Simulation summary

α-cristobalite SiO2(101) with 4.9 single silanols per nm², band of the antisymmetric deformation of CH3 bonded to N (11 modes per cell) at the reacting site after the step Hf-O-H* + Zr(NMe2)4 → Hf-O-Zr(NMe2)3* + HNMe2 (earlier: HfCl4 binds at O-H and loses Cl as HCl, then H2O replaces the grafted group's Cl with OH, releasing HCl (three times)), 1.6 nm² cell by r2SCAN+rVV10 (remark: such values missed their lab check in r2SCAN+rVV10; the product may have lower forms) -> lower end of the band's harmonic frequency range 1459 cm^-1, maximum harmonic wavenumber among the band's modes 1514 cm^-1
[Fe(C5H7O2)(H2O)4]²⁺ + C5H7O2⁻ = [Fe(C5H7O2)2(H2O)2]⁺ + 2 H2O (aqueous), ligand, in any protonation state: acetylacetonate by r2SCAN-D4/SMD//B3LYP-D4 with 12 explicit outer waters (remark: the same calculation in ωB97M-V/SMD missed its lab check; the method's mean absolute error on like measurements is 2.9 log units) -> log K for binding at 25 °C 11.3
amorphous oxide of Ga and Zn in the atomic ratio 2:1, O atom (bonded to 3 Ga; 3.14 Å from the defect) at an O vacancy (charge 0; the missing O was bonded to 2 Ga and 2 Zn; nearest metals Ga at 1.6 Å, Ga at 1.8 Å, Zn at 2.5 Å, Zn at 2.6 Å and Zn at 2.8 Å) by r2SCAN (remark: not checked against measurements; a learned potential made the glass; with the core hole its sign may differ) -> ΔEB(O 1s, initial state) with respect to the pristine-film O average 0.09 eV, initial-state contribution to the O 1s binding energy shift, referenced to the same atom with no defect present 0.04 eV
protonolysis channel of the gas-phase Sn(CH3)4 + CH3C(O)OH reaction leading to Sn(CH3C(O)O)(CH3)3 + CH4 by ωB97M-V//ωB97X-D3(BJ) (remark: this method missed its lab check on activation energies) -> singlet TS enthalpy relative to isolated reactants (T = 298 K) 100.4 kJ mol⁻¹
iron interstitial in amorphous HfO2, q = +1, average of the lowest-energy sites of the cells by r2SCAN (remark: this method missed its lab check; a learned potential made the glass) -> nearest-neighbour distance from Fe 2.02 angstrom
gas-phase dissociative ionization e⁻ + AlMe2(acac) → AlMe(acac)⁺ + CH3 + 2 e⁻, acac: acetylacetonato by CCSD(T)//ωB97X-D3(BJ) (remark: not checked against measurements) -> thermochemical threshold at 0 K 8.67 eV
bare Ni(111), ordered monolayer of the phosphonic acid C7H9O3P (R-PO(OH)2 → RPO3H* + ½ H2, R = benzyl), 4.81 molecules per nm², 2 per cell by r2SCAN+rVV10 on rev-vdW-DF2 geometries (remark: not checked against measurements) -> energy of reaction per attached molecule starting from the unfunctionalised substrate and the gas (negative if downhill) -2.17 eV, substrate workfunction (WF) before SAM deposition 5.02 eV
reaction Ti(CH3)2Cp2* → Ti(CH3)Cp2* + CH3* on N/Ti-terminated TiN(100) by r2SCAN+rVV10//rev-vdW-DF2 (remark: this method puts whole depositions too far uphill) -> reaction energy for separately adsorbed reactants and products -0.63 eV
otherwise H-saturated Si(110) surface, band of the Ge-H stretch of GeH bonded to Ge and two Si (one mode per cell) at the reacting site after the step BH3(g) → BH2* + H* (at two bonded surface atoms (bare Ge and bare Ge)), A_cell = 1.3 nm² by rev-vdW-DF2 (remark: not checked against measurements; the product may have lower forms) -> per-cell infrared absorption intensity for light polarized normal to the surface 9.0 km/mol
adsorbate-free Cu(111), C atom (bonded to 3 H and Si; one of 3 alike) of intact adsorbed trimethyl(pyrrolidino)silane, at a coverage of 0.67/nm² by PBEsol ΔSCF on r2SCAN+rVV10 geometries (remark: its lab check passed, but had no case like this) -> C 1s core-level binding energy (CLBE, Fermi-level reference, aligned to one measured peak) 283.90 eV
Ni3Si in Pm-3m, cubic, dissolved Sc, rich limits from the elemental reference phases or the onset of spontaneous vacancy formation, neglecting secondary compound phases by RPBE on r2SCAN geometries (remark: the same calculation in r2SCAN missed its lab check; this route is in doubt) -> activation energy for Ni-vacancy-mediated diffusion at equilibrium under Ni-rich conditions, referenced to the most stable site 3.56 eV, Si-rich equilibrium activation enthalpy of diffusion via V_Ni, with its most stable site as the zero of energy 1.49 eV
amorphous-phase La2Si2O7, reaction Si-O + CH3OH → Si-OCH3 + H-O of one molecule with one Si-O bond, at one 1.63 Å bond picked for a low transition state and for a low product, with the attacked Si bonded to 4 O, and the leaving O to 1 Si and 2 La at angles of 100° and 130° to the bond by r2SCAN+rVV10 (remark: a learned potential made the glass; the highest of 2 saddles) -> calculated HOMO–LUMO gap of the transition-state cell at Γ 4.67 eV
(2×1)-reconstructed Ge(100) surface with each dimer atom capped by a single F, etch step (*Ge)GeF3 + HF(g) → *GeH + GeF4(g) (HF breaking the last Ge-Ge back bond; once the site has reacted with 2 F2), 1.28 nm² slab model by RPBE//r2SCAN+rVV10 (remark: not checked against measurements; may include the relief of strain in an etched pit; other bonds change too) -> overall reaction energy (isolated reactants to isolated products) -0.52 eV, energy change on forming the adsorbed products from the separated reactants -0.14 eV, E_des of the gaseous product -0.38 eV
bare Au(111) substrate, ordered monolayer of C6H6O (R-OH → RO* + ½ H2, R = phenyl), 3.92 molecules per square nanometre, with 2 in the computational cell by optB88-vdW on rev-vdW-DF2 geometries (remark: not checked against measurements; without the herringbone reconstruction) -> energy of reaction per attached molecule starting from the unfunctionalised substrate and the gas (negative if downhill) 0.26 eV
HfZrO4 in Pc, Ga on Hf's site next to a vacancy of O, on the O site with 2 Hf + 1 Zr neighbours at a mean 2.11 Å, net spin 1 μB at charge -2 and 0 μB at charge -3 by DD-r2SCAN (remark: it has rearranged away from the named sites; such values missed their lab check) -> vertical photoionization energy for electron emission from charge state -3 1.57 eV
otherwise adsorbate-free InAs(110) surface, reaction CH3* → CH2* + H* (decomposition of an adsorbed fragment; the group's H moves to a surface As atom that is bonded to its site, and its C atom bonds to a surface In atom that is two bonds from its site) at two bonded surface atoms (In-CH3 and As-H), lateral cell area of 1.57 nm² by transition-state theory on rev-vdW-DF2//r2SCAN+rVV10 (remark: r2SCAN+rVV10 missed its lab check on barriers) -> log10 k (k in s⁻¹) at 400 °C -9.4, log10 k (k in s⁻¹) at 550 °C -5.3, log10 k (k in s⁻¹) at 700 °C -2.5